Calculated properties

N diffusion along the coincidence interface of Mo(001) with TiN(001), matched at 8:9 surface cells, rotated by 45°, TiN strained by -0.7% and -0.7%; DFT-PBEsol (remark: the same calculation in r2SCAN missed its lab check; an idealized interface); energy of N in the substitutional position above its ground-state configuration there 0.19 eV; ΔE(N_i) relative to the most stable N state there 0.00 eV
N diffusion along the Σ7 (321)[-111] symmetric tilt grain boundary in bcc Mo; RPBE (remark: the same calculation in r2SCAN missed its lab check); energy of N in the substitutional position above its ground-state configuration there 1.21 eV; ΔE(N_i) relative to the most stable N state there 0.00 eV
grain boundary diffusion of N in bcc Ta along the Σ5(310)[001] symmetric tilt boundary; DFT (r2SCAN) (remark: this method missed its lab check); energy of N in the substitutional position above its ground-state configuration there 1.18 eV; ΔE(N_i) relative to the most stable N state there 0.00 eV
N diffusion along the coincidence interface of Mo(110) with Ti(0001), matched at 15:14 surface cells, rotated by 0.4°, Ti strained by 1.4% and -0.6%; RPBE (remark: the same calculation in r2SCAN missed its lab check; an idealized interface; metastable, as the host can rebuild around the defect; a lower structure of the clean boundary exists); energy of N in the substitutional position above its ground-state configuration there 2.60 eV
nitrogen diffusion along the (11$\bar{2}$3)[1$\bar{1}$00] symmetric tilt grain boundary in hexagonal close-packed ruthenium; DFT (r2SCAN) (remark: this method missed its lab check); energy of N in the substitutional position above its ground-state configuration there 0.83 eV; ΔE(N_i) relative to the most stable N state there 0.00 eV